## model Ru native oxide: disordered RuO$_{2}$ overlayer on Ru(0001), 3.8 OH per nm², reaction [C4H12NSi]* + Ru(tmm)(CO)3 → [C4H12NSi]Ru(tmm)(CO)2* + CO (Ru(tmm)(CO)3 = tricarbonyl(trimethylenemethane)ruthenium) at a full inhibitor layer of bis(dimethylamino)dimethylsilane (bound by SiMe2(NMe2)2 + H* → SiC4H12N* + C2H7N; 1.9 per nm²), 1.57 nm² cell
r2SCAN+rVV10 results
remark: not checked against measurements; one patch of a glass that a learned potential made
reaction energy (from the separated reactants to the adsorbed products): 0.83 eV
reaction energy (from the separated reactants to the separated products): 0.85 eV